Within DFT-r2SCAN, Al2O3 (C2/c) is found to have an electron density of states mass of 0.40 m_e, an effective density of conduction states at 300 K of 6.4e+18 per cm³, a distance to the next conduction band of 1.41 eV, a hole mass of 2.5 m_e, a hole density of states mass of 4.2 m_e and an effective density of valence states at 300 K of 2.2e+20 per cm³. Within DFT-r2SCAN, Ga2Cu2HfY (P-6m2) is found to have a states at the Fermi level of 0.42 per eV per atom.